DFT results

- (CH3)2NNH2(ad) → CH3N(CH2)NH2(ad) + H(ad) on EtCp/Ru(0001) (EtCp precoverage 1.9 × 10¹⁴ cm⁻²), cell cross-section 1.59 nm^2: RPBE//rev-vdW-DF2 (remark: the clean surface's cell may differ in width) transition-state energy relative to that on the clean surface, both referenced to the gas phase 1.16 eV
- reaction Mo(C6H6)(CO)3* → Mo(cyclo[CCHCHCHCHCH])(CO)3* + H* on Mo(110) precovered with 11.4 O per nm², cell cross-section 1.75 nm^2: r2SCAN+rVV10//rev-vdW-DF2 (remark: the same calculation in rev-vdW-DF2 missed its lab check on clean surfaces' barriers; the layer has a lower arrangement that the search missed; the layer rearranges into a higher form than its reference, and a lower one may exist; the clean surface's cell may differ in width; it binds differently on the clean surface) transition-state energy relative to that on the clean surface, both referenced to the gas phase 4.08 eV